Simulation summary

| Compound | Symmetry | Theory | Remark | Energy of mixing from Pb4SSeTe2 and Ge4SSeTe2 in the Pmm2 structure [meV/atom] |
|---|---|---|---|---|
| Pb2Ge2SSeTe2 | Pmm2, No. 25 | PBE | doubtful: the cell and its end members may not have kept one structure | 38.14 |
| Pb3GeSSeTe2 | Pmm2, No. 25 | SevenNet-l3i5 (machine-learned potential) | doubtful: the cell and its end members may not have kept one structure | 11.64 |